Computed values

At the DFT (r2SCAN) level, an In atom (bonded to 4 O; 2.96 Å from the defect) at an O vacancy (charge 0; the missing O was bonded to 2 In and 1 Ga; nearest metals In at 2.2 Å, In at 2.3 Å, Ga at 2.9 Å, In at 3.0 Å and Zn at 3.4 Å) in a-InGaZnO (In:Ga:Zn = 2:3:1) (remark: such values missed their lab check, which had only other elements; a learned potential made the glass; it may ionize in a larger cell) shows a C_Q(¹¹⁵In) of -197 MHz and a ηQ of 0.56.

According to r²SCAN+rVV10//rev-vdW-DF2, the reaction MoO(PhEt)* → MoO* + PhEt* on Mo(110) (PhEt: ethylbenzene) (remark: the same calculation in rev-vdW-DF2 missed its lab check; the saddle has no imaginary mode on a rigid slab) has an intrinsic activation energy of the surface step, from the adsorbed reactant of 0.71 eV.

At the transition-state theory with Eckart tunneling on ωB97M-V//ωB97X-D3(BJ) level, the gas-phase oxidative addition WCp2 + SiH2Cl2 → WH(SiHCl2)Cp2 (remark: this method missed its lab check on rates; part of the path wasn't followed, so the barrier may be higher; needs a change of spin, so may be far slower; overstated, as the saddle lies below the reactants; may be far slower at low pressure; strong spin-orbit coupling is left out) shows a log10 of the high-pressure rate constant k∞ (cm³ molecule⁻¹ s⁻¹) on the triplet potential energy surface at T = 100 °C of -16.4, a log10 of the high-pressure rate constant k∞ (cm³ molecule⁻¹ s⁻¹) on the triplet potential energy surface at T = 200 °C of -16.2, a log10 of the high-pressure rate constant k∞ (cm³ molecule⁻¹ s⁻¹) on the triplet potential energy surface at T = 300 °C of -16.0 and a log10 of the high-pressure rate constant k∞ (cm³ molecule⁻¹ s⁻¹) on the triplet potential energy surface at T = 400 °C of -15.9.

According to DFT (r2SCAN), an O–Sn defect pair (Oᵢ–Sn_Hf) in baddeleyite-type HfO₂ (charge +1, C1 symmetry, atom: the defect's O, with 1 O and 2 Hf as neighbours) has an Einstein wavenumber ν̃_E in the stiffest direction with the remaining atoms held fixed of 654 1/cm, an Einstein wavenumber along the intermediate principal axis (all other atoms fixed) of 504 1/cm and an Einstein wavenumber along the softest principal axis (all other atoms fixed) of 310 1/cm.